We ran LDA on r2SCAN+rVV10 geometries on a short-circuited Ru(0001)/ZrO2(111)/Ru(0001) capacitor with a polar Pca2_1 film (6 cation planes thick, hcp Ru strained to fit the film, abrupt single-domain model, polarization counted from cubic fluorite, with 1 O added for each outermost cation at its top interface, polarized away from the top interface) (remark: not checked against measurements; includes any change in the interface's reconstruction) and found that its energy relative to the stoichiometric interface (O2 reference at 0 K, uncorrected) is -2.63 eV per O added.
We ran PBEsol on r2SCAN+rVV10 geometries on a shorted capacitor of polar (Pca21) Hf0.5Zr0.5O2 (001) between N-ended TiN(111) electrodes (8 cation planes thick, ordered alloy, rock-salt TiN strained to fit the film, abrupt single-domain model, polarization counted from cubic fluorite, with 1/2 O added for each outermost cation at its top interface, polarized away from the top interface) (remark: not checked against measurements; an electrode reconstructed; an electrode reconstructed in the reference capacitor; includes any change in the interface's reconstruction) and found that its energy relative to the stoichiometric interface (O2 reference at 0 K, uncorrected) is -3.22 eV per O added.
When a shorted capacitor of polar (Pca21) Hf0.5Zr0.5O2 (111) between Ir(111) electrodes (6 cation planes thick, ordered alloy, fcc Ir strained to fit the film, abrupt single-domain model, polarization counted from cubic fluorite, with 1 O added for each outermost cation at its top interface, polarized toward the top interface) is calculated with PBEsol with a finer k-mesh on r2SCAN+rVV10 geometries (remark: not checked against measurements; includes any change in the interface's reconstruction), the energy relative to the stoichiometric interface (O2 reference at 0 K, uncorrected) is -1.73 eV per O added.